compound; space group; system; functional; remark; E_surf [J/m2]
MnFe₃Co₄ (1 1 0) surface; Im3̄m; -; r2SCAN; -; 2.74
Rh₂Si₃Te₃ (1 0 0) surface; Pc; -; r²SCAN+rVV10; may be polar; 0.51
ZrTi₂O₆ (0 1 0) surface; P1; -; r2SCAN; -; 1.10
CaYPt; Pnma; (201) surface; r2SCAN; -; 0.81
LaMgSn (1 0 1) surface; Pnma; -; r2SCAN; -; 0.87
ScAl2AsTe3; P3m1; (11-20) surface; r²SCAN+rVV10; -; 0.68
chalcopyrite-type CuPN₂ (2 1 3) surface; -; -; r²SCAN+rVV10; may be polar; 1.89
copper tantalum telluride (0001) surface; P3m1; -; r²SCAN+rVV10; -; 0.18
Cd6Te5S; Cm; (22-1) surface; r²SCAN+rVV10; -; 0.48
silicon diselenide (1 1 0) surface; I4̄2d; -; r2SCAN; -; 0.05
dysprosium titanate (3 3 1) surface; Fd3̄m; -; r2SCAN; -; 1.24
InAlSb₂ (1 0 2) surface; I4̄2d; -; r²SCAN+rVV10; -; 0.65
B2 ScIr (1 1 0) surface; Pm3̄m; -; r2SCAN; -; 2.09
PbMo₃S₆ (0001) surface; P6̄m2; -; r²SCAN+rVV10; -; 0.19
LiVO₂(OH)₂ (1 0 0) surface; C2; -; r²SCAN+rVV10; -; 0.37
Lu2O2(CO3); Cmcm; (100) surface; r2SCAN; -; 0.79
Sc₁₅VReRu₈Pt₇ (101̄0) surface; R3m; -; PBEsol; -; 2.17
Mg3N6Te2; C2/m; (10-1) surface; r²SCAN+rVV10; -; 1.33
Hf₂TaOs (3 1 0) surface; Fm3̄m; -; r2SCAN; -; 2.14
Zr₄Ni₃Ge (1 1 0) surface; Pmm2; spin-paired calculation; PBEsol; -; 1.84
Sc3RhO6; R-3; (11-20) surface; r2SCAN; may be polar; 1.74
NaBC (0001) surface; P6₃/mmc; -; r2SCAN; -; 0.86
GaSnTaO₆ (0 0 1) surface; Pbcn; -; r2SCAN; -; 1.47
LiGdHg10Se4S8; P1; (010) surface; r²SCAN+rVV10; -; 0.35
La₂Pt₆Si (1 1 3) surface; P4mm; -; LDA; -; 1.52
Sr₅TaSbN₄ (1 0 2) surface; P4/nmm; -; r²SCAN+rVV10; perhaps lowered by a distortion; 0.59
WIr₆ (123̄0) surface; P6₃/m; -; r2SCAN; -; 2.82
Ni₇Pd (1 0 0) surface; Fm3̄m; -; r2SCAN; -; 2.33
BN; P63mc; (21-30) surface; r²SCAN+D4; -; 2.90
BaIr₂O₆ (101̄1) surface; P3̄1m; -; r2SCAN; -; 0.79
Co23OsPt8; Amm2; (010) surface; r2SCAN; -; 2.37
Ta₂PdC (0001) surface; P3̄m1; -; r2SCAN; -; 1.14